[r2SCAN+rVV10] rhombohedral aluminum carbide in R-3m: density = 2.99 g/cm³, energy above competing phases = -225 meV/atom, cohesive energy = 5.67 eV/atom [experiment: density 2.95 g/cm³ (hexagonal, 298 K)]
[DFT (r2SCAN)] Ti2InC in P63/mmc: density = 6.13 g/cm³, energy above competing phases = -40 meV/atom, states at Fermi level = 0.28 per eV per atom [experiment: density 6.2 g/cm³ (theoretical density from lattice parameters)]
[r2SCAN+U] Rb3CuO2 (rubidium copper oxide) in P41212: density = 4.17 g/cm³, energy above competing phases = 8 meV/atom
[DFT (r2SCAN)] Sc6As5Te in P63/mmc: density = 5.02 g/cm³, energy above competing phases = 4 meV/atom, cohesive energy = 4.98 eV/atom, states at Fermi level = 0.25 per eV per atom
[vdW-DF3-opt2] CdI2-type zirconium diselenide: density = 5.54 g/cm³, energy above competing phases = -85 meV/atom [experiment: density 5.47 g/cm³]
[DFT (r2SCAN)] Bi5Ga2O12 in C2/m: density = 8.91 g/cm³, energy above competing phases = 61 meV/atom, cohesive energy = 4.05 eV/atom, states at Fermi level = 0.33 per eV per atom
[DFT (r2SCAN)] SiNCl in Pca21: density = 2.37 g/cm³, energy above competing phases = -19 meV/atom, cohesive energy = 4.95 eV/atom
[r2SCAN+rVV10] SrZnSe2 (strontium zinc selenide) in Amm2, without spin polarization: density = 4.90 g/cm³, cohesive energy = 3.72 eV/atom